{"compound": "the reaction MoF3* → MoF2* + F* on Si-terminated tetragonal MoSi2(112)", "method": "harmonic transition-state theory on r2SCAN+rVV10//rev-vdW-DF2", "remark": "the same calculation in rev-vdW-DF2 missed its lab check on barriers; further bonds break past the saddle", "log10 of the rate constant of the forward reaction in s⁻¹ at 200 °C": 12.0, "log10 of the rate constant of the forward reaction in s⁻¹ at 300 °C": 12.1, "log10 of the rate constant of the forward reaction in s⁻¹ at 400 °C": 12.3}
{"compound": "amorphous HfO2 with 6.7 OH/nm²", "system": "reaction OH* + Si(nBu)(OH)3 → C4H11O3Si* + H2O (Si(nBu)(OH)3 = butyltrihydroxysilane), in-plane cell area 1.19 nm², pressure of the gas 10 Pa", "method": "transition-state theory on ωB97M-V//r2SCAN+rVV10", "remark": "r2SCAN+rVV10 missed its lab check on sticking probabilities; a lower path may exist; one patch of a glass that a learned potential made; with estimated vibrations", "log10 of the net rate per site in s⁻¹ at 150 °C, ignoring competing reactions": 4.3, "log10 of the net rate per site in s⁻¹ at 250 °C, ignoring competing reactions": 4.3, "log10 of the net rate per site in s⁻¹ at 350 °C, ignoring competing reactions": 4.3, "log10 of the net rate per site in s⁻¹ at 450 °C, ignoring competing reactions": 4.2}
{"compound": "the reaction CH3CH2CH2* → CH3CHCH2* + H* on Ru(0001)", "method": "harmonic transition-state theory on RPBE//rev-vdW-DF2", "log10 of the rate constant of the forward reaction in s⁻¹ at 200 °C": 11.5, "log10 of the rate constant of the forward reaction in s⁻¹ at 300 °C": 11.8, "log10 of the rate constant of the forward reaction in s⁻¹ at 400 °C": 11.9, "log10 kb (s⁻¹ per site, unit coverages) at 300 °C": 7.7}
{"compound": "low quartz (SiO2)", "system": "point defect C_O, charge +2, atom: O with 1 C at 1.28 Å and 1 Si at 1.79 Å, 1.2 Å from the defect", "method": "r2SCAN ΔSCF", "remark": "such values missed their lab check", "initial-state term of ΔEB(O 1s) (defective minus perfect crystal) [eV]": 4.79}
{"compound": "amorphous In-Ga-Zn oxide (In:Ga:Zn = 1:3:2)", "system": "In atom (bonded to 5 O at 2.05 to 2.28 Å), defect-free, quenched sample 1", "method": "r2SCAN with semicore states", "remark": "such values missed their lab check, which had only other elements; a learned potential made the glass", "¹¹⁵In C_Q [MHz]": -185}
{"compound": "α-In2Se3 vdW bilayer stacked AcBbA BcCaB with fourfold coordination in the two inner cation planes", "system": "under -2% biaxial strain, stacking listed bottom to top, anions in uppercase", "method": "rev-vdW-DF2 with spin-orbit coupling", "remark": "not checked against measurements; a layer's own planes slip at some shifts, so it may keep its form only by symmetry", "valence band maximum at the Γ point with respect to the top-surface vacuum level [eV]": -6.253, "proportion of the valence-band-edge state localised in layer 1 from the bottom [%]": 0.00, "proportion of the valence-band-edge state localised in layer 2 from the bottom [%]": 100, "conduction band minimum at Γ relative to the top vacuum level [eV]": -5.860, "proportion of the conduction-band-edge state localised in layer 1 from the bottom [%]": 49, "proportion of the conduction-band-edge state localised in layer 2 from the bottom [%]": 51}
{"compound": "the gas-phase reaction Mg(nPr)2 → Mg(nPr) + nPr", "method": "CCSD(T)//PBE0-D3(BJ)", "remark": "not checked against measurements", "reaction enthalpy for bond cleavage at 298 K [kJ mol⁻¹]": 243.0}
{"compound": "aqueous [Cr(NH3)4(H2O)2]³⁺", "system": "octahedral, quartet", "method": "B3LYP-D4/C-PCM with no outer waters", "O–H distance for the bond involving the most positive hydrogen atom [angstrom]": 0.973, "zero-point vibrational energy [kJ mol⁻¹]": 545.6, "Cr coordination number": 6}
{"compound": "CH2CCHCCH on Al/Ni-terminated NiAl(110)", "method": "detailed balance with unit sticking on rev-vdW-DF2", "remark": "this method missed its lab check on binding energies", "lg(k_des/s⁻¹) at T = 200 °C": -11.2, "lg(k_des/s⁻¹) at T = 300 °C": -5.7, "lg(k_des/s⁻¹) at T = 400 °C": -1.9}
{"compound": "gas-phase DEA process e⁻ + In(OH) → In + OH⁻", "method": "r2SCAN-D4//ωB97X-D3(BJ)", "remark": "not checked against measurements", "thermodynamic energy threshold E_thr at 0 K [eV]": 2.35}
{"compound": "additional gallium atom in the amorphous In2O3 matrix", "system": "charge q = +3, EF − E_VBM = Eg/2, mean of the per-cell minimum-energy sites", "method": "PBEsol on r2SCAN geometries", "remark": "not checked against measurements; a learned potential made the glass", "solution energy referenced to bulk Ga [eV]": -4.68, "solution energy with a gas-phase Ga atom as reference [eV]": -7.74}
{"compound": "R3m InGaZnO4 with 11.1% of the In atoms replaced by Sn (1.4×10²¹ cm⁻³)", "system": "crystal with separate Ga and Zn layers, neutral dopants in a periodic supercell, undoped r2SCAN lattice parameters, without SOC", "method": "r2SCAN", "remark": "the same calculation in HSE06 missed its lab check", "computed shift in bandgap energy from the undoped to the doped crystal (host-like band edges) [eV]": -0.142}
{"compound": "vacancy of N beside a vacancy of N in free-standing monolayer h-BN", "method": "HSE06", "q at EF = E_VBM + Eg/2 [e]": 0.00, "q_max (stable charge states) [e]": 1, "smallest stable q (signed) [e]": -1}
{"compound": "cubic InP", "space_group": "F-43m", "system": "point defect Se_P, 1×10²⁰ cm⁻³ of defects in the +1 charge state, neglecting phonon-carrier scattering", "method": "r2SCAN + T-matrix and Boltzmann transport", "remark": "this method missed its lab check on dopants that give free carriers", "lattice thermal conductivity at 300 K with defect scattering from the mass difference only [W m-1 K-1]": 46.5}
{"compound": "amorphous InGaZnO4 with 6.9 OH groups/nm²", "system": "surface Ga atom (bonded to 5 O; 4.4 Å below the adsorbate-free surface's top heavy atom) beside intact adsorbed BCl3, adsorption density 0.86 nm⁻²", "method": "r2SCAN ΔSCF on r2SCAN+rVV10 geometries", "remark": "its lab check passed, but had no case like this; one small patch, and a learned potential made the glass; the surface is metastable, as it has a lower form; a bond of the surface opens", "ΔEB(Ga 2p3/2) relative to the substrate line [eV]": 0.21, "initial-state component of the Ga 2p3/2 binding energy shift with respect to the substrate line [eV]": 0.07, "ΔBE_final(Ga 2p3/2) vs. substrate peak [eV]": 0.14}
{"compound": "gas-phase dissociation GeH2MeCl → GeH2Cl + CH3", "method": "ωB97M-V//ωB97X-D3(BJ)", "remark": "not checked against measurements", "0 K bond dissociation energy [eV]": 3.37}